Crystal & Case & Theory & Remark & Result \\
\hline
pristine Ru(0001) & surface Ru atom (bonded to 9 Ru, and to Si of the adsorbate; level with the adsorbate-free surface's top heavy atom; one of 2 alike) beside intact adsorbed SiCl2, surface concentration Γ = 0.99 nm⁻² & RPBE ΔSCF on r2SCAN+rVV10 geometries & its lab check passed, but had no case like this; at best metastable, as a reacted form is lower & Ru 3d5/2 core-electron binding energy (CEBE) from EF on a scale anchored to one measured line 279.59 eV; Ru 3d5/2 chemical shift referenced to the substrate's own Ru 3d5/2 line -0.40 eV \\
clean (110)-oriented RuAl surface & surface Ru atom (bonded to 6 Al and 4 Ru, and to O of the adsorbate; 0.1 Å above the adsorbate-free surface's top heavy atom) beside intact adsorbed WOCl4, surface concentration Γ = 1.00 nm⁻² & PBEsol ΔSCF on r2SCAN+rVV10 geometries & its lab check passed, but had no case like this; its calibration, in a metal, may not carry over; at best metastable, as a reacted form is lower & Ru 3d5/2 core-electron binding energy (CEBE) from EF on a scale anchored to one measured line 278.73 eV \\